{"compound": "YInGa3Al3N8", "space_group": "Pm, monoclinic", "method": "PET-OMat-S (machine-learned potential)", "K0 [GPa]": 154}
{"compound": "PtNi4Al5 (110)", "space_group": "P4/mmm, tetragonal", "system": "4.1 Å thick", "method": "GGA-PBE", "N(E) within ~0.2 eV of EF [states/eV per atom]": 0.708}
{"compound": "Pt2AgZn (110)", "space_group": "P4/mmm, tetragonal", "system": "6.1 Å thick", "method": "GGA-PBE", "surface energy σ [J/m^2]": 1.42}
{"compound": "ScAlB2N4", "space_group": "P3m1, trigonal", "method": "GGA-PBE", "remark": "doubtful: the cell and its end members may not have kept one structure", "mixing enthalpy with respect to P3m1 AlBN2 and P3m1 ScBN2 [meV/atom]": 26.00}
{"compound": "NiCu2 (010)", "space_group": "Immm, orthorhombic", "system": "7.2 Å thick", "method": "MEAM (force field)", "surface energy σ [J/m^2]": 1.51}
{"compound": "iron palladium (FePd)", "space_group": "R-3m, rhombohedral", "system": "(11-20)-oriented surface, 9.5 Å thick", "method": "GGA-PBE", "surface energy σ [J/m^2]": 1.63}
{"compound": "FeCoSi4", "space_group": "R-3m, rhombohedral", "system": "zinc-on-iron substitution, 1 out of 4", "method": "LDA", "N(E) within ~0.4 eV of EF [states/eV per atom]": 0.452}
{"compound": "boron arsenide (BAs)", "space_group": "P63/mmc, hexagonal", "system": "two-dimensional (2D) nanosheet, thickness of 2 layers", "method": "HSEsol", "calculated band-gap energy [eV]": 0.63, "experiment": "bulk BAs (zincblende, F-43m): band gap = 1.82 eV"}